Crystal, System, Theory, Remark, Nb 5s share of the extra electron's orbital in the relaxed anion [%], Nb 4d share of the extra electron's orbital in the relaxed anion [%], Root-mean-square radius of the extra electron's orbital in the relaxed anion [Å]
gaseous NbFCl, name: chlorofluoroniobium, ωB97M-V//ωB97X-D3(BJ), a ground state's spin is unsure, 68, 30, 2.2